Calculated properties

Hf4CoSe8 in C2/m; HSE; calculated bandgap energy: 0.0 eV